crystal & space group & case & theory & result \\
\hline
In2MgPb & P63/mmc & - & MACE-MPA-0 (machine-learned potential) & formation energy 0.07 eV per atom \\
MnNi$_2$SnS$_6$ (manganese nickel tin sulfide) & #8 & +3% biaxial strain in the (001) plane & rev-vdW-DF2 & a 6.384 Å; lattice parameter b 10.90 Å; c 5.768 Å; density ρ 4.550 g/cm3; mean nearest-neighbour (NN) spacing 2.237 Å; minimum first-shell coordination distance d$_{min}$ of S 2.082 Å \\